DFT results

crystal & system & theory & remark & ε(+4/+3) − E_VBM(β-Ga2O3) [eV] & ε(+3/+2) − E_VBM(β-Ga2O3) [eV] \\
\hline
C on O's site with added H near the interface of amorphous Al2O3 on β-Ga2O3(-201) & 0.8 Å deep, β-Ga2O3 side of interface 1 & HSE06 & one site in one model; a metastable level; the passivant doesn't stay bonded at the defect; includes a wider rearrangement of the stack; this method missed its lab check & 2.09 & 3.87 \\